First-principles data

We ran LAK on r2SCAN geometries on an O atom (bonded to 1 Ga and 2 Zn; to 1 Ga and 3 Zn without the defect; 3.80 Å from the defect) at interstitial H (charge -1; as a hydroxyl; nearest metals Zn at 2.2 Å, Ga at 2.4 Å, Ga at 2.6 Å, In at 2.7 Å and Ga at 3.1 Å) in InGaZnO$_4$ with an amorphous structure (remark: such values missed their lab check; a learned potential made the glass; the structure isn't a minimum in HSE06; metals trap two of the electrons, and in HSE06 such forms are almost never as stable as charge +1; includes a lasting rearrangement of the glass) and found that its ¹⁷O C_Q is 3.86 MHz.